DFT results

single-layer NbOCl2 with the NbOI2-type structure, at +2% strain along the metal-oxygen chain axis with the other axis held, uniform polarization reversal at fixed lattice
functional: LDA
remark: not checked against measurements
switching barrier: 36.53 meV per 8-atom cell